Relaxed structures from a DFT study of the aqueous cleavage of the Ga-O bond of Ga(OH)2(H2O)-OZn(OH)(H2O)2 (a cluster model of an oxide of In, Ga, Zn or Sn, such as IGZO or ITO) by acid hydrolysis with H3O⁺; 3 further explicit waters, hydrolysis

They can include metastable forms and fragments. Learned potentials proposed many of the starting structures.

The products' complex (1 Ga, 18 H, 11 O and 1 Zn atoms, charge +1, singlet), relaxed in B3LYP-D4 in a continuum of water:
31
pbc="F F F"
O -1.662 0.118 2.294
Zn -0.292 1.147 0.956
O 1.168 1.949 -0.304
O 1.013 -0.479 1.336
O -1.481 0.431 -0.623
Ga 1.221 -1.343 -2.116
O -0.207 -0.353 -2.794
O 0.637 -2.258 -0.575
O 2.369 0.053 -1.636
O -1.548 2.897 0.927
O -1.829 -2.046 0.552
O 0.574 2.139 2.678
O 1.943 -2.621 -3.237
H -2.525 0.554 2.373
H 0.818 2.57 -0.961
H 1.649 1.228 -0.83
H 0.914 -1.216 0.662
H 0.834 -0.883 2.198
H -0.82 -0.898 -3.311
H 1.106 -3.097 -0.449
H 3.151 -0.254 -1.155
H -1.001 0.205 -1.477
H -0.963 -2.269 0.12
H -1.099 3.728 1.151
H -1.972 3.053 0.068
H -2.431 -2.783 0.371
H -1.844 -0.75 1.866
H 1.537 2.027 2.738
H 0.23 1.8 3.52
H -1.855 -0.429 -0.332
H 2.366 -2.22 -4.011

The reactants' complex (1 Ga, 18 H, 11 O and 1 Zn atoms, charge +1, singlet), relaxed in B3LYP-D4 in a continuum of water:
31
pbc="F F F"
O 1.78 -0.296 1.785
Zn 1.07 0.625 0.015
O 2.5 2.221 0.268
O 0.182 1.499 -1.715
O -0.253 -1.025 -0.198
Ga -2.123 -0.694 -0.166
O -3.17 -2.197 -0.301
O -2.263 0.092 1.525
O -0.267 1.829 1.194
O 2.558 -0.259 -1.239
O -2.302 0.609 -1.483
O 0.858 -1.942 -2.512
O -0.399 -0.943 3.207
H 2.32 0.299 2.328
H 3.008 2.427 -0.534
H 2.112 3.065 0.55
H -0.778 1.204 -1.751
H 0.587 1.175 -2.535
H -3.219 -2.519 -1.214
H -0.007 -1.711 0.442
H -0.568 2.613 0.71
H -1.093 1.312 1.408
H 2.097 -0.919 -1.82
H 1.004 -0.561 2.359
H 3.231 -0.759 -0.751
H -3.161 0.322 1.806
H -2.743 0.28 -2.28
H 0.44 -1.553 -3.295
H 0.286 -1.675 -1.75
H -1.153 -0.622 2.646
H -0.536 -1.897 3.3
